1. reaction Ir(acac)* → Ir* + acac* on Si-terminated IrSi(011) (axes b < a < c), acac: acetylacetonate: harmonic transition-state theory on optB88-vdW//rev-vdW-DF2 (remark: the same calculation in rev-vdW-DF2 missed its lab check on barriers; the barrier may be too low, as DFT didn't follow the whole path) log10 of the forward rate constant in s⁻¹ (200 °C) 4.3, log10 of the forward rate constant in s⁻¹ (300 °C) 5.8, log10 of the forward rate constant in s⁻¹ (400 °C) 6.8, log10 of the backward rate constant in s⁻¹ (300 °C, per site at unit coverages) 10.0
2. MgO (magnesium oxide), P substitutional on O, charge +2, spin 1/2, about C2 symmetry, nucleus: O with 1 P at 1.74 Å and 4 Mg at 2.07 to 2.26 Å, 1.74 Å from the atom with the most spin: HSE06 hybrid DFT (remark: this charge is never the stable one) principal ¹⁷O hyperfine value (smallest in size) 4.64 MHz, principal ¹⁷O hyperfine value (middle in size) 5.69 MHz, principal ¹⁷O hyperfine value (largest in size) -17.9 MHz, core-polarization part of the isotropic ¹⁷O hyperfine coupling 5.35 MHz
3. wurtzite-structure AlN with 8.33% of its cation sites occupied by Y, (0001)-oriented film at +3% biaxial strain, single Al44Y4N48 special quasirandom structure: DFT (PBEsol) (remark: the same calculation in r2SCAN+rVV10 missed its lab check) electromechanical coupling kt² 20.2 %
4. the gas-phase ion-pair formation e⁻ + ReO2F3 → ReOF3⁺ + O⁻ + e⁻: r2SCAN-D4//ωB97X-D3(BJ) (remark: not checked against measurements) thermochemical threshold energy at 0 K 14.12 eV
5. HfZrO4 (HZO) (P2_1), H interstitial, alloy with ordered site occupancies: r2SCAN with HSE06 band edges (remark: a lower state may be missing; the carriers may be the host's own; the host's gap may be too narrow; the carriers probably lie mostly on the host's atoms) transition level above valence band (+1/-1) 3.91 eV, transition level below conduction band (+1/-1) 1.80 eV
6. Si(100)-2×1 surface saturated with H–Si–Si–OH dimers, all oriented the same way within a row, surface O atom (bonded to 2 Si; 1.4 Å below the adsorbate-free surface's top heavy atom) beside reacted H2O2 (split into 2 × OH (on Si)), θ = 0.85 nm⁻²: r2SCAN+rVV10 (remark: other products may be lower) shortest bond length O-Si 1.63 Å, longest bond length O-Si 1.66 Å
7. slab model of the antipolar orthorhombic Pbca ZrO2 (001) surface (free-standing, 8 cation layers), orientation given in the axes of a 10.1 × 5.3 × 5.1 Å cell, both faces clean: r2SCAN+rVV10 (remark: not checked against measurements) surface energy (mean of both faces) 2.02 J/m2, energy relative to the bulk monoclinic (P21/c) phase 439.3 meV per cation, energy of the crystal that it was cut from relative to the bulk monoclinic (P21/c) phase 21.0 meV per cation, magnitude of the difference between its faces' vacuum levels 0.00 eV
8. reaction Mo(C6H6)* + O* → Mo(cyclo[CCHCHCHCHCH])* + OH* on Mo(110): optB88-vdW//rev-vdW-DF2 (remark: the same calculation in rev-vdW-DF2 missed its lab check) activation barrier from the separately adsorbed reactants 1.59 eV
9. OH-terminated m-HfO2(-111) (terminal OH: 2.3 nm⁻², bridging OH: 2.3 nm⁻²), N atom (bonded to 2 C and Si, and to Hf of the surface) of intact adsorbed SiMe2(NMe2)2, θ = 0.76 nm⁻²: PBEsol ΔSCF on r2SCAN+rVV10 geometries (remark: its lab check passed, but had no case like this) core-level N 1s binding energy (from the vacuum level of the adsorbate-free surface, calibrated to one measured line) 404.17 eV
10. the gas-phase protolysis NiCl2 + HCOOH → Ni(HCOO)Cl + HCl: r2SCAN-D4//ωB97X-D3(BJ) (remark: the same calculation in ωB97M-V missed its lab check on activation energies; the saddle lies below the separated products) activation enthalpy at 298 K (from separated reactants, triplet path) -34.1 kJ/mol
11. monoclinic polymorph of Hf0.5Zr0.5O2 (space group P21/c), on a (001) polar-phase template at -2% epitaxial strain, in its own energetically favored orientation, one Hf16Zr16O64 quasirandom configuration: r2SCAN meta-GGA (remark: not checked against measurements) energy relative to the polar Pca21 film -46.6 meV per formula unit
12. SiC (silicon carbide) (P6_3mc), cleavage on the (10-11) plane, 4H, interlayer spacing 0.48 Å at the cut, complementary Si- and C-terminated faces: r2SCAN meta-GGA (remark: on a k-mesh that may miss the band edges) calculated band gap (at a rigid opening of 0.15 Å) 2.57 eV, calculated band gap (at a rigid opening of 0.3 Å) 2.36 eV, calculated band gap (at a rigid opening of 0.45 Å) 1.99 eV, calculated band gap (at a rigid opening of 0.6 Å) 1.54 eV, calculated band gap (at a rigid opening of 0.8 Å) 0.83 eV, calculated band gap (at a rigid opening of 1.05 Å) 0.09 eV
13. methyl-terminated amorphous SiO2 with residual OH (2.8 Si-CH3 and 1.4 OH per nm²), a model of SiOCH, reaction O-H* + SiMe3(NMe2) → O-SiMe3* + HNMe2 (SiMe3(NMe2) = (dimethylamino)trimethylsilane), 1.45 nm² supercell, gas pressure 10 Pa: transition-state theory on HSE06-D3(BJ)//r2SCAN+rVV10 (remark: r2SCAN+rVV10 missed its lab check on sticking probabilities; one patch of a glass that a learned potential made; the slab may have a lower form) log10 of the net rate per site in s⁻¹, ignoring competing reactions (150 °C) -0.2, log10 of the net rate per site in s⁻¹, ignoring competing reactions (250 °C) -0.6, log10 of the net rate per site in s⁻¹, ignoring competing reactions (350 °C) -0.8, log10 of the net rate per site in s⁻¹, ignoring competing reactions (450 °C) -1.0
14. the product complex of the gas-phase ligand exchange AlF3 + AlCl3 → AlClF2 + AlCl2F, singlet: ωB97M-V//ωB97X-D3(BJ) (remark: not checked against measurements) enthalpy at 298 K relative to the separated reactants -193.5 kJ/mol
15. the reaction cyclo[C(CH2CH3)(SiI2)CHCHCHCH]* → (EtCp)* + SiI2* on Si-terminated NiSi2(111): harmonic transition-state theory on optB88-vdW//rev-vdW-DF2 (remark: the same calculation in rev-vdW-DF2 missed its lab check on barriers; a reactant or product has no intact minimum) log10 of the forward rate constant in s⁻¹ (200 °C) 5.9, log10 of the forward rate constant in s⁻¹ (300 °C) 7.4, log10 of the forward rate constant in s⁻¹ (400 °C) 8.5
16. product complex of the gas-phase ligand exchange Ru(CH3)Cp(CO)2 + BH3 → RuHCp(CO)2 + BH2CH3, spin multiplicity 1: r2SCAN-D4//ωB97X-D3(BJ) (remark: not checked against measurements) enthalpy at 298 K relative to the separated reactants -115.3 kJ/mol
17. non-crystalline In–Ga–Zn oxide with [In]:[Ga]:[Zn] = 4:2:3, O atom (bonded to 2 In and 1 Zn; 3.75 Å from the defect) at an O vacancy holding one H (charge -1; as H on metal; the missing O was bonded to 1 In, 1 Ga and 2 Zn; nearest metals In at 1.4 Å, In at 2.1 Å, In at 2.1 Å, Zn at 3.0 Å and Ga at 3.4 Å): r2SCAN meta-GGA (remark: such values missed their lab check; a learned potential made the glass; metals trap two of the electrons, and in HSE06 such forms are almost never as stable as charge +1) quadrupole coupling C_Q of ¹⁷O 5.34 MHz, field-gradient asymmetry η 0.57
18. splitting of RhS(g) into atomic rhodium and atomic sulfur: ωB97M-V//ωB97X-D3(BJ) (remark: not checked against measurements; a ground state's spin is unsure; an atom's spin-orbit lowering may be too small) bond dissociation energy at 0 K 3.56 eV
19. Hf0.5Zr0.5O2:(In,Ta) in the polar Pca2₁ phase, on 3.12% and 3.12% of cation sites respectively, stress-free, Hf15Zr15InTaO64 SQS supercell, one configuration: r2SCAN+rVV10 mean static permittivity (at fixed strain) 23.0, static permittivity along the long axis a (at fixed strain) 20.2, static permittivity along b (at fixed strain) 24.9, static permittivity along the polar axis c (at fixed strain) 23.9
20. intermediate minimum on the potential energy surface for the gas-phase ligand exchange TaF5 + Al(CH3)3 → Ta(CH3)F4 + Al(CH3)2F, singlet, both breaking and forming bonds present: r2SCAN-D4//ωB97X-D3(BJ) (remark: not checked against measurements) enthalpy at 298 K relative to the separated reactants -112.7 kJ/mol
21. bare W(110), reaction Ta(NtBu)(NMe2)3 → Ta(NtBu)(NMe2)2* + NMe2* (Ta(NtBu)(NMe2)3 = (tert-butylimido)tris(dimethylamido)tantalum) at a full inhibitor layer of aniline (bound by aniline → C6H6N* + ½ H2; 2.0 per nm²), less one molecule per cell,, 1.48 nm² cell: optB88-vdW//r2SCAN+rVV10 (remark: not checked against measurements) reaction energy (from the separated reactants to the adsorbed products) -2.00 eV
22. Cl_O defect in a-In-Zn-O (In/Zn = 1/1), where the host O had bonds of 1.95 Å to Zn and 2.05 and 2.11 Å to In, Fermi level at the bottom of the conduction band, with respect to 1/2 Cl2 and 1/2 O2: HISS (remark: a learned potential made the glass; not checked against measurements; one site in one model; includes a lasting rearrangement of the glass) formation energy (charge +1) 1.60 eV, formation energy (charge -1) 3.46 eV
23. NiAl (Pm-3m), step along [001] on the (110) surface, unreconstructed, one layer high, from the vicinal (210) surface with terraces 6.1 Å wide, lowest-energy edge termination in PBEsol at midway chemical potentials, whose least coordinated atom is Al with 8 neighbours, with 0.5 more Al atoms per period than the crystal and its terraces would have: LDA on rescaled PBEsol geometries (remark: the same calculation in r2SCAN+rVV10 missed its lab check) step formation energy per period (chemical potentials midway between the pure elements' limits) 311 meV, step formation energy per length (chemical potentials midway between the pure elements' limits) 109.6 meV/Å, step formation energy per period (Ni-rich, at pure Ni's chemical potential) 666 meV, step formation energy per period (Al-rich, at pure Al's chemical potential) -44 meV
24. Ge(110) covered with hydrogen except at the reacting site, band of the Ge-H stretch of GeH bonded to three Ge (2 modes per cell) at the reacting site after the step AsH3(g) → AsH2* + H* (at two bonded surface atoms (bare Ge and bare Ge)), supercell cross-section 1.4 nm²: rev-vdW-DF2 (remark: the product may have lower forms) harmonic wavenumber (intensity-weighted mean) 1950 cm-1
25. amorphous HfO2 on amorphous InGaZn4O7, In atom (bonded to 6 O at 2.11 to 2.32 Å; 7.1 Å into the amorphous InGaZn4O7 from the interface) in a stack: r2SCAN ΔSCF on HSE06 geometries (remark: atoms' shifts narrowly missed their lab check; one small model of the interface) core-level In 3d binding-energy shift (relative to the mean line inside the amorphous InGaZn4O7) -0.12 eV
26. gaseous Zr(MeCp)Me, name: methyl(methylcyclopentadienyl)zirconium: ωB97M-V without VV10//ωB97X-D3(BJ) dipole moment 2.15 D
27. 6.25 cat.% Y + 3.12 cat.% Ti co-doped tetragonal ZrO2 (P42/nmc) with compensating O vacancies on 1.56% of O sites, stress-free, Zr29Y2TiO63 SQS supercell, one configuration: DFT-LDA (remark: the same calculation in r2SCAN+rVV10 missed its lab check) energy relative to the polar Pca21 phase -31.3 meV per formula unit
28. regular Zn-O bond near the boundary between an amorphous SiO2 layer and its amorphous InGaZnO4 underlayer (model 2), 0.1 Å into the amorphous SiO2 from interface 1, total charge 0, reaction: Zn-O + H2 → Zn-H + H-O: r2SCAN meta-GGA (remark: one path at one site in one model; may include a change elsewhere in the stack; not checked against measurements) energy of the initial state relative to the neutral site alone and H2 in the gas 0.15 eV, energy of the transition state relative to the neutral site alone and H2 in the gas 1.61 eV, energy of the final state relative to the neutral site alone and H2 in the gas 0.32 eV
29. gaseous Mg(OH)2, name: dihydroxomagnesium: CCSD(T)//ωB97X-D3(BJ) (remark: not checked against measurements) vertical ionization energy 11.00 eV, adiabatic ionization energy 10.61 eV, adiabatic electron affinity 0.27 eV, anion vertical detachment energy 0.84 eV
30. Ru (Fm-3m), cleavage on the (111) plane, cut between atomic planes 2.19 Å apart: r2SCAN meta-GGA rigid separation energy (at a rigid opening of 0.15 Å) 0.191 J/m², rigid separation energy (at a rigid opening of 0.3 Å) 0.623 J/m², rigid separation energy (at a rigid opening of 0.45 Å) 1.174 J/m², rigid separation energy (at a rigid opening of 0.51 Å) 1.403 J/m², rigid separation energy (at a rigid opening of 0.6 Å) 1.748 J/m², rigid separation energy (at a rigid opening of 0.8 Å) 2.474 J/m²
31. reaction of Si(NH2)(SiH3)2(NHSiH3) with H2O in water to give SiH3(NH2) and Si(OH)(NH2)(SiH3)2, non-ionized species at 1 mol·L⁻¹ in pure water, solvent not modeled explicitly: DLPNO-CCSD(T)/CBS//B3LYP-D4 plus ωB97M-V/SMD solvation (remark: checked against only a few measurements) Gibbs energy of reaction at 25 °C -33.0 kJ/mol
32. non-crystalline In–Ga–Zn oxide with [In]:[Ga]:[Zn] = 1:2:1, O atom (bonded to 2 Ga and 1 Zn; 2.87 Å from the defect) at interstitial H (charge -1; as a hydroxyl; nearest metals Zn at 2.5 Å, Zn at 2.5 Å, Zn at 2.5 Å, Ga at 3.2 Å and Ga at 3.2 Å): r2SCAN meta-GGA (remark: such values missed their lab check; a learned potential made the glass; metals trap two of the electrons, and in HSE06 such forms are almost never as stable as charge +1; includes a lasting rearrangement of the glass) quadrupole coupling C_Q of ¹⁷O 5.01 MHz, field-gradient asymmetry η 0.51